compound & space group & case & method & remark & mean electron effective mass [electron masses] & experiment \\
\hline
Be$_{2}$Mg$_{5}$S$_{4}$Se$_{3}$ & R3m & - & r²SCAN & - & 0.27 & - \\
double perovskite MgLa$_{2}$GeO$_{6}$ & - & - & r²SCAN & - & 1.78 & - \\
ThRhP & F$\bar{4}$3m & - & r²SCAN & - & 0.33 & - \\
C$_{20}$H$_{17}$ClN$_{2}$O$_{4}$ & P1 & at 1.5 GPa & LDA & - & 5.71 & - \\
Pb$_{2}$CdSeO$_{6}$ & Fm$\bar{3}$m & - & SCAN & - & 0.33 & - \\
LiAlS$_{2}$ & R$\bar{3}$m & - & WC & - & 0.50 & - \\
LaLiCdAs2 & P3m1 & +1.5% biaxial strain in the (0001) plane, other dimensions held & mTASK & - & 0.29 & - \\
YAlO$_{3}$ & Pnma & +3% biaxial strain in the (100) plane, other dimensions held & LAK & - & 1.76 & - \\
C$_{5}$BCl$_{2}$MnO$_{5}$ & Fdd2 & at 2 GPa & rVV10 & - & 1.97 & - \\
SrZn$_{2}$O$_{3}$ & Immm & - & WC & - & 0.27 & - \\
Cs$_{2}$NaNF$_{6}$ & Fm$\bar{3}$m & at 9 GPa & rev-vdW-DF2 & - & 1.49 & - \\
C$_{6}$H$_{4}$BrNO$_{3}$ & P2$_{1}$/c & at 3 GPa & r2SCAN+rVV10 & - & 1.40 & - \\
Al$_{7}$Sb$_{5}$As$_{2}$ & R3m & - & TASK & - & 0.25 & - \\
Cs$_{2}$SnCl$_{2}$At$_{2}$ & I4/mmm & - & HSE06 & - & 0.30 & - \\
C$_{2}$H$_{6}$N$_{10}$O$_{2}$ & P$\bar{1}$ & at 3 GPa & HLE16 & - & 3.51 & - \\
HfPt$_{2}$Se$_{3}$Te$_{3}$ & P31m & - & rev-vdW-DF2 & - & 0.48 & - \\
Ag$_{3}$AsS$_{4}$ & Pmn2$_{1}$ & +6.75% shear strain between [100] and [010] & MS-B86bl & - & 0.16 & - \\
PbS & P6$_{3}$mc & +2% biaxial strain in the (0001) plane & GLLB-SC & - & 0.28 & unstrained PbS (Fm-3m): electron mass = 0.1 m_e \\
K$_{2}$CuCoH$_{6}$ & P$\bar{3}$m1 & - & r²SCAN & - & 0.84 & - \\
GeSb4S7 & P-3m1 & +0.75% biaxial strain in the (0001) plane & r2SCAN+rVV10 & - & 0.23 & - \\
Na3AsS4 & Pmn21 & - & r²SCAN & doubtful & 0.75 & - \\
CaSO$_{4}$ & I4$_{1}$/a & on the lattice of CaSeO4 & PBEsol+D3(BJ) & - & 0.49 & - \\
Al$_{2}$GeS & I$\bar{4}$2d & at 6 GPa & mBJ & - & 0.33 & - \\
CH4N2O & P21212 & at 0.5 GPa & rVV10 & - & 0.93 & - \\